Crystal & Case & Method & Remark & Result \\
\hline
non-crystalline In–Ga–Zn oxide with [In]:[Ga]:[Zn] = 1:4:1 & O atom (bonded to 2 In, 1 Ga and 1 Zn; 3.10 Å from the defect) at interstitial H (charge -1; as a hydroxyl; nearest metals Ga at 2.3 Å, Ga at 2.5 Å, Ga at 2.5 Å, Ga at 2.9 Å and In at 3.3 Å) & HSE06 on r²SCAN geometries & such values missed their lab check; a learned potential made the glass; metals trap two of the electrons, and in HSE06 such forms are almost never as stable as charge +1; includes a lasting rearrangement of the glass & quadrupole coupling C_Q of ¹⁷O -3.24 MHz \\
amorphous Ga-Zn oxide (Ga:Zn = 2:1) & O atom (bonded to 3 Ga; 3.33 Å from the defect) at interstitial H (charge -1; as a hydroxyl; nearest metals Ga at 2.4 Å, Zn at 2.7 Å, Ga at 2.8 Å, Ga at 3.0 Å and Ga at 3.0 Å) & LAK on r²SCAN geometries & such values missed their lab check; a learned potential made the glass; metals trap two of the electrons & quadrupole coupling C_Q of ¹⁷O 4.64 MHz \\
amorphous In-Ga-O with In:Ga = 1:5 & O atom (bonded to 3 Ga at 1.81 to 1.89 Å), quenched sample no. 3, free of defects & LAK on r²SCAN geometries & such values missed their lab check; a learned potential made the glass & quadrupole coupling C_Q of ¹⁷O 5.39 MHz \\
amorphous In-Zn-O with In:Zn = 5:1 & O atom (neighbours In at 2.09 Å (which has 5 O), In at 2.10 Å (5 O), In at 2.27 Å (6 O), In at 2.34 Å (5 O); 2.43 Å from the defect) at an O vacancy holding one H (charge -1; as H on metal; the missing O was bonded to 4 In; nearest metals In at 2.0 Å, In at 2.2 Å, In at 2.3 Å, In at 2.4 Å and Zn at 3.3 Å) & HSE06 on r²SCAN geometries & such values missed their lab check; a learned potential made the glass; it may ionize in a larger cell; metals trap two of the electrons, and in HSE06 such forms are almost never as stable as charge +1 & quadrupole coupling C_Q of ¹⁷O 2.25 MHz; field-gradient asymmetry η 0.03 \\
amorphous In-Ga oxide (In:Ga = 1:2) & O atom (bonded to 1 In and 2 Ga; 3.85 Å from the defect) at an O vacancy holding one H (charge -1; as H on metal; the missing O was bonded to 3 Ga; nearest metals Ga at 1.6 Å, In at 2.2 Å, Ga at 2.3 Å, Ga at 2.9 Å and Ga at 3.4 Å) & HSE06 on r²SCAN geometries & such values missed their lab check; a learned potential made the glass; metals trap two of the electrons, and in HSE06 such forms are almost never as stable as charge +1 & quadrupole coupling C_Q of ¹⁷O 5.69 MHz \\
amorphous In-Ga-O with In:Ga = 2:1 & O atom (neighbours Ga at 1.80 Å (which has 4 O), Ga at 1.85 Å (4 O), In at 2.24 Å (6 O); 1.92 Å from the defect) at an O vacancy (charge +2; the missing O was bonded to 3 Ga; nearest metals Ga at 2.2 Å, Ga at 2.5 Å, Ga at 2.6 Å, Ga at 2.8 Å and Ga at 3.1 Å) & r2SCAN meta-GGA & such values missed their lab check; a learned potential made the glass; the structure isn't a minimum in HSE06 & quadrupole coupling C_Q of ¹⁷O -6.20 MHz; field-gradient asymmetry η 0.86 \\
amorphous Ga-Zn-O with Ga:Zn = 5:1 & O atom (bonded to 3 Ga at 1.80 to 1.91 Å), quenched sample no. 7, free of defects & LAK on r²SCAN geometries & such values missed their lab check; a learned potential made the glass & quadrupole coupling C_Q of ¹⁷O 4.57 MHz \\
non-crystalline In–Ga–Zn oxide with [In]:[Ga]:[Zn] = 3:2:1 & O atom (bonded to 3 In; 3.69 Å from the defect) at an O vacancy holding one H (charge +1; as H on metal; the missing O was bonded to 2 In, 1 Ga and 1 Zn; nearest metals Ga at 1.9 Å, Zn at 2.1 Å, In at 2.3 Å, In at 2.7 Å and In at 3.2 Å) & HSE06 on r²SCAN geometries & such values missed their lab check; a learned potential made the glass & quadrupole coupling C_Q of ¹⁷O 5.39 MHz \\